| compound | system | method | remark | result |
|---|---|---|---|---|
| bare Ru(0001) | reaction RuO4 → RuO3* + O* at a full inhibitor layer of (dimethylamino)trimethylsilane (bound by SiMe3(NMe2) → SiC5H14N* + ½ H2; 1.9 per nm²), 1.57 nm² cell, gas at 10 Pa | transition-state theory on r²SCAN+rVV10 | not checked against measurements; from a constrained structure, not a true saddle; the inhibitors move aside, over an unknown barrier; with estimated vibrations | log10(k_rev/s⁻¹) at 250 °C 10.8; log10 of the reaction probability per surface collision at 250 °C 0.0 |
| N(CH3)3 on Rh(111) | slab area 1.01 × 10⁻¹⁴ cm² per cell | RPBE//rev-vdW-DF2 | at best metastable in rev-vdW-DF2 | average chemisorption or physisorption energy per adsorbate at 4.0 per nm², negative if bound 0.83 eV |